Computed values

* OsAl (space group Pm-3m), Au migration by the vacancy mechanism, on Al's site, paired with a vacancy of Al: RPBE on r²SCAN geometries (remark: not checked against measurements; a lower, disordered structure isn't counted; an upper bound; activation energies built on it missed their lab check) migration barrier in all three dimensions 3.87 eV, highest saddle-point energy for solute jumps, relative to the most stable solute–vacancy pair 0.96 eV
* rock-salt ZrN (space group Fm$\bar{3}$m, cubic), diffusion of Zr-site Pd via Zr vacancies, path: the lowest for long-range travel: RPBE (remark: not checked against measurements) diffusion energy barrier 2.64 eV
* Mo$_{2}$N (space group I4$_{1}$/amd, tetragonal), Os interstitial migration: RPBE on r²SCAN geometries (remark: not checked against measurements; the host's order may not be its lowest; the perfect host can distort, which makes this less sure; a lower, disordered structure isn't counted) migration barrier in all three dimensions 1.13 eV, solution energy at the highest saddle point, relative to bulk Os 6.91 eV
* diffusion of the pair of substitutional Ta and a vacancy on Al sites along the Σ5 (310)[001] symmetric tilt grain boundary in CsCl-type IrAl: RPBE (remark: not checked against measurements) E$_{m}$ along [001] 2.77 eV, E$_{m}$ along [1$\bar{3}$0] 4.81 eV, lowest activation energy for migration along the boundary minus that in the bulk -1.14 eV, migration barrier in the easiest direction minus the bulk's, plus the segregation energy -2.17 eV